Calculated properties

Sr2GeAsN (P2_1/m) by r²SCAN → ⟨V_Bader⟩(Sr) 19.7 Å³, ⟨V_Bader⟩(Ge) 20.5 Å³, ⟨V_Bader⟩(As) 38.1 Å³, ⟨V_Bader⟩(N) 20.0 Å³
HfFeP (P-62m) by r²SCAN → Hf 5d PDOS per atom integrated over occupied states 3.4, hafnium 5d band centre (filled states only, Fermi level at zero) -3.65 eV, Fe 3d PDOS per atom integrated over occupied states 6.9, iron 3d band centre (filled states only, Fermi level at zero) -2.48 eV, P 3p PDOS per atom integrated over occupied states 3.7, phosphorus 3p band centre (filled states only, Fermi level at zero) -5.38 eV
BaCa2Bi2O7 (I4/mmm) by r²SCAN → Ba 5p PDOS per atom integrated over occupied states 5.9, barium 5p band centre (filled states only, Fermi level at zero) -12.72 eV, Bi 6s PDOS per atom integrated over occupied states 1.4, bismuth 6s band centre (filled states only, Fermi level at zero) -9.07 eV, Bi 6p PDOS per atom integrated over occupied states 1.2, bismuth 6p band centre (filled states only, Fermi level at zero) -4.86 eV
Sc6Bi2Sb3Te (C2/m) by r²SCAN+rVV10 → density of states at the Fermi energy 0.24 per eV per atom